Computed values

EAM (force field) gives the (001) surface of Co2Cu3 [Immm] (6.3 Å film) a surface energy per unit area of 2.32 J m⁻². MACE-MPA-0 (machine-learned potential) predicts that the (11-20) surface of AgGaO2 [P3m1] (4.6 Å film) has a surface energy per unit area of 0.13 J m⁻². EAM (force field) predicts that the (001) surface of bcc Fe [Im-3m] (14.2 Å film) has a surface energy per unit area of 1.69 J m⁻². Measurements on Fe (Im-3m) find a mean surface energy of 2.1 J/m² (generally measured just below the melting point). PET-OMat-S (machine-learned potential) predicts that the (110) surface of tetragonal LaVO4 [I41/amd] (7.9 Å film) has a surface energy per unit area of 0.62 J m⁻².